Simulation summary

revPBE gives a Li_Zn center in zinc silicon nitride (ZnSiN2) (R-3m, #166) (1 in 7) a calculated largest spacing between adjacent energy levels near the Fermi level of 2.818 eV and a calculated gap between the highest occupied and lowest unoccupied levels of 0.000 eV.
SCAN predicts that a neutral Mg vacancy in MgO (Fm-3m) (32-atom cell, O-rich) (remark: doubtful: it includes the strain energy of another functional's geometry) has an E_form of 3.1 eV.
DFT-r2SCAN predicts that the (001) surface of scheelite-type NaO4I (14.7 Å film) has an E_vac − E_VBM of 8.7 eV.
HSE06@PBE predicts that the (010) surface of B4N3P (Cm, #8) (4.1 Å film) has a calculated direct band gap of 2.852 eV.
DFT-PBEsol predicts that AlGa3O6 (Cm) has a unit-cell edge length a of 12.15 Å, a lattice constant b of 3.006 Å and a lattice parameter c of 5.775 Å.
DFT-PBE predicts that the (010) surface of ZrWSi2 (Pmc2_1, #26) (15.0 Å film) has a mean distance to the closest neighbouring atom of 2.531 Å, a film thickness t from the outermost nuclear positions of 13.91 Å and a minimum nearest-neighbour distance of 2.402 Å.
DFT-PBEsol predicts that the (010) surface of MnP-type platinum monogermanide (Pnma, #62) (7.4 Å film) has a mean distance to the closest neighbouring atom of 2.461 Å, a film thickness t from the outermost nuclear positions of 5.736 Å and a minimum nearest-neighbour distance of 2.433 Å.
DFT-PBE gives a neutral Hf vacancy (site 1 of 2) in Hf3Ti2N5 (R-3m) (40-atom cell) a DOS near EF (about ±0.4 eV) of 0.346 states/eV per atom.
DFT-PBE gives an isolated sheet of Janus PtSSe (1 layer) (remark: doubtful) an E_vac − E_VBM of 6.3 eV.
MACE-MPA-0 (machine-learned potential) gives Pd3Mn3SiGe2 (P-62m, #189) a Voigt–Reuss–Hill shear modulus of 52.76 GPa, a Young's modulus (Voigt–Reuss–Hill average) of 138.7 GPa, a C11 of 227.3 GPa, a C12 of 99.51 GPa, a C13 of 103.6 GPa and a C33 of 120.6 GPa.
WC predicts that the (11-20) surface of sodium bismuth sulfide (NaBiS2) (R-3m, #166) (8.0 Å film) has an electron affinity (EA) of 3.0 eV.
In experiments on VO2 (P21/c), the work function is 4.81 eV. r²SCAN+rVV10 predicts that the (100) surface of rutile vanadium dioxide (9.1 Å film) has a workfunction of 6.0 eV.
DFT-PBEsol gives Mo2W (Fmmm, #69) a V/N of 15 Å³/atom.
DFT-r2SCAN predicts that the (100) surface of BaSrF4 (P4/nmm) (6.3 Å film) has a mean distance to the closest neighbouring atom of 2.520 Å, a film thickness t from the outermost nuclear positions of 4.284 Å and a minimum nearest-neighbour distance of 2.411 Å.
DFT-r2SCAN predicts that a neutral V_Ge center (next to 4 Ge) in SiGe (I-4m2, #119) (30-atom cell, Si-rich) has an E_form of 3.0 eV.
DFT-PBE gives a (001)-oriented film of Cu3Ni2 (about 13 Å thick ({110} on the underlying cubic axes), with Ir for the outermost Ni) a DOS near EF (about ±0.2 eV) of 1.006 states/eV per atom.
PBEsol+D3(BJ) predicts that In2SiGeO7 (Cm, #8) (remark: doubtful) has a hole effective mass (harmonic mean over directions) of 1.744 mₑ.
TPSS predicts that In3Ga3TeSe5 (Pm) has a DOS near EF (about ±0.4 eV) of 0.387 states/eV per atom.
DFT-r2SCAN predicts that Mg3Al3InSc2O12 (Cm, #8) has a mean separation ⟨d⟩ between indium and its 6 closest neighbors of 2.191 Å and a mean separation ⟨d⟩ between scandium and its 6 closest neighbors of 2.139 Å.
DFT-PBEsol predicts that chalcopyrite magnesium silicon nitride (remark: doubtful: it includes the strain energy of another functional's geometry) has a formation energy from the elements of -1.3 eV per atom.
MACE-MPA-0 (machine-learned potential) predicts that a Zn_Pd center in PdIrGe (P4/nmm, #129) (1 in 8) has a substitution energy of -0.3 eV.
As measured, Al2O3 (amorphous) has an electron affinity of 3 eV. HSE06@PBE predicts that the (11-20) surface of aluminum oxide (Al2O3) (R3m, #160) (7.6 Å film) has an electron affinity (EA) of 3.1 eV.
DFT-PBEsol predicts that the (100) surface of CsScF4 (I-4m2) (12.2 Å film) has a mean distance to the closest neighbouring atom of 2.095 Å, a film thickness t from the outermost nuclear positions of 9.974 Å and a minimum nearest-neighbour distance of 1.921 Å.
LAK gives the (001) surface of rock-salt yttrium mononitride (Fm-3m, #225) (9.7 Å film) (remark: doubtful: it includes the strain energy of another functional's geometry) a γ_surf of 1.0 J m-2.
DFT-PBEsol predicts that an Al_Zn center in ZnK4AsP (R3m, #160) (1 in 4) (remark: doubtful: the moment doesn't fit the electron count, so bands are partly filled on this k-mesh) has a total spin moment ms of the cell of 0.750 Bohr magnetons and a largest single-site spin moment (m_max) of 0.030 Bohr magnetons.
PBE+D3(BJ) predicts that a sheet of PbSnI4 (P2/m) (2 layers) has an E_vac − E_VBM of 5.9 eV.
PBE+D3(BJ) predicts that a Bi_Nb center (next to 6 S) in NbSSe (P-6m2, #187) (1 in 8) has a DOS near EF (about ±0.4 eV) of 0.564 states/eV per atom.
DFT-PBEsol gives a Ga_Mg center in MnMgO3 ilmenite (1 in 8) a unit-cell edge length a of 4.931 Å, a lattice parameter c of 13.64 Å, a doped-site bond distance d_avg, averaged over the 6 nearest neighbours of 2.034 Å and a change in cell volume per atom of -0.098 %.
HSE06@PBE gives the (0001) surface of β-silicon nitride (5.9 Å film) an E_vac − E_VBM of 7.0 eV.
SCAN predicts that an isolated sheet of GeBi2Te4 (R-3m, #166) (1 layer) has an electron affinity (EA) of 4.2 eV.
MACE-MPA-0 (machine-learned potential) predicts that the (001) surface of GeSiO4 (P2_1/c, #14) (4.7 Å film) has a γ_surf of 0.8 J m-2.
PET-MAD-S 1.6 (machine-learned potential) predicts that Au8NaK3 (P3m1, #156) has a V/N of 22 Å³/atom.